Simulation summary

According to r2SCAN, the carbon–carbon complex (C_B–C_N) in h-boron nitride in P63/mmc, hexagonal (C_2v configuration in charge state 0, lattice parameters fixed to experiment) has a bond length r(C–C) in the defect center of 1.373 angstrom and a total spin moment m_spin of 0 μB.
According to HSE06 at r2SCAN's lattice, the carbon–carbon complex (C_O–C_O) in hafnium oxide (HfO2) in Pca21, orthorhombic (charge state -2, on 3-fold and 4-fold coordinated O sites, C1 symmetry) has a bond length r(C–C) in the defect center of 1.532 angstrom.
According to RPBE, C on S's site next to C on S's site in 2H-WS2 in P63/mmc (2H polytype, at the measured lattice, charge 0, D3h symmetry) has a bond length r(C–C) in the defect center of 1.799 angstrom.